Computed values

## Fe3AuO (space group Cmcm)
r²SCAN+rVV10 results
density of states within about 0.4 eV of the Fermi level: 0.460 states/eV per atom
spin polarisation near the Fermi level: -53.00 %
largest spin moment on one atom: 3.199 μB

## Ca2PtZn3Ga4 (space group P-4m2), Sr substituting for Ca, 1 in 8
DFT-r2SCAN results
remark: doubtful
density of states within about 0.4 eV of the Fermi level: 0.364 states/eV per atom

## Y$_2$Pt$_9$Ag (space group P4/mmm, #123), neutral Ag-on-Pt antisite defect (site 4 of 4), 24 atoms/cell
MS-B86bl results
density of states within about 0.4 eV of the Fermi level: 0.708 states/eV per atom

## Ti$_2$RhPtCu$_2$Al$_2$ (space group P$\bar{4}$m2, #115), Ag dopant on a Pt site, 1/4 substitution
DFT-HSE06 results
density of states within about 0.4 eV of the Fermi level: 0.396 states/eV per atom

## FeAl$_5$ (space group I4/mcm, #140)
MVS results
density of states within about 0.4 eV of the Fermi level: 0.561 states/eV per atom

## Ti$_2$NbZn (space group P4/mmm, #123), neutral Nb vacancy, 32 atoms/cell
DFT-r2SCAN results
density of states within about 0.4 eV of the Fermi level: 1.052 states/eV per atom

## Ca$_3$YAl$_8$ (space group P3m1, #156), Sn dopant on an Al site (site 3 of 4), 1/24 substitution
DFT-r2SCAN results
density of states within about 0.4 eV of the Fermi level: 0.488 states/eV per atom

## Ba$_7$ZrCa$_4$Au$_4$ (space group Imm2, #44), distant pair
HISS results
density of states within about 0.4 eV of the Fermi level: 0.805 states/eV per atom

## Li$_4$NbSnF$_{12}$ (space group C2/m, #12)
EV93 results
remark: doubtful: the average over energy may be far from the value at the Fermi level itself, and can even change the other way
density of states within about 0.4 eV of the Fermi level: 0.458 states/eV per atom

## IrNi$_3$Si$_4$ (space group R3, #146), Co dopant on a Ni site, 1/12 substitution
DFT-HSE06 results
density of states within about 0.4 eV of the Fermi level: 0.186 states/eV per atom

## Zr$_4$Ag (space group I4/mmm, #139), neutral interstitial C, 25 atoms/cell
OFR2 results
density of states within about 0.4 eV of the Fermi level: 0.975 states/eV per atom

## Pt4S3Te5 (space group P3m1), I substituting for Te (site 2 of 5), 1 in 20
rVV10 results
density of states within about 0.4 eV of the Fermi level: 0.404 states/eV per atom

## La$_6$Sb$_2$AsTe$_3$ (space group P$\bar{1}$, #2), neutral Te-on-Sb antisite defect, 36 atoms/cell
DFT-r2SCAN results
density of states within about 0.4 eV of the Fermi level: 0.471 states/eV per atom

## ordered PtSe$_{1.6}$Te$_{0.4}$ (space group P$\bar{3}$m1, #164), neutral Se-on-Pt antisite defect (site 2 of 3), 45 atoms/cell
DFT (LDA) results
density of states within about 0.4 eV of the Fermi level: 0.323 states/eV per atom

## Hf$_6$CoGa$_2$ (space group P$\bar{6}$2m, #189), Mo dopant on a Hf site (13-fold site), dopant: Mo, 5.56%
DFT-r2SCAN results
density of states within about 0.4 eV of the Fermi level: 0.868 states/eV per atom

## ZrNb$_2$N$_3$ (space group R32, #155), neutral Nb vacancy (site 1 of 2), 48 atoms/cell
DFT-r2SCAN results
density of states within about 0.4 eV of the Fermi level: 0.354 states/eV per atom

## V$_6$FeIr (space group Pm$\bar{3}$, #200), Al dopant on a Fe site, 1/4 substitution
DFT (LDA) results
density of states within about 0.4 eV of the Fermi level: 0.917 states/eV per atom

## hexagonal ZrO (space group P$\bar{6}$2m, #189), K dopant on a Zr site (6-fold site), 1/18 substitution
DFT-HSE06 results
density of states within about 0.4 eV of the Fermi level: 0.197 states/eV per atom

## Pt$_5$AgSi (space group P4/mmm, #123), Ga dopant on a Si site, 1/4 substitution
r²SCAN+SOC results
density of states within about 0.4 eV of the Fermi level: 0.709 states/eV per atom

## LaIrNi$_2$ (space group R3m, #160)
DFT-r2SCAN results
density of states within about 0.4 eV of the Fermi level: 0.713 states/eV per atom

## Zr$_5$Sn$_3$ (space group P6$_3$/mcm, #193), Cd dopant on a Sn site, 1/12 substitution
DFT-r2SCAN results
density of states within about 0.4 eV of the Fermi level: 0.586 states/eV per atom

## La2ZrRh4Sb3 (space group P-4m2), Pb substituting for Sb (5-fold site), 1 in 9
r²SCAN+rVV10 results
density of states within about 0.4 eV of the Fermi level: 0.687 states/eV per atom

## ScHfMo4 (space group F-43m), W substituting for Mo, 1 in 16
DFT-PBEsol results
density of states within about 0.4 eV of the Fermi level: 0.799 states/eV per atom

## Mg$_2$HfPd$_9$ (space group P4/mmm, #123), Cd dopant on a Mg site, 1/4 substitution
DFT-r2SCAN results
density of states within about 0.4 eV of the Fermi level: 0.745 states/eV per atom